crystal & symmetry & case & method & E$_{vac}$ − E$_{F}$ [eV] & experimental value \\
\hline
NiAs-type MoN & P63/mmc & (10-11) surface, ending in Mo over N & r2SCAN & 3.9 & MoN (phase not stated): work function = 5.33 eV (capacitor top electrode material) \\
CeGa$_{2}$ & #191 & (10$\bar{1}$1)-oriented surface, Ga termination above Ce & r2SCAN & 3.6 & - \\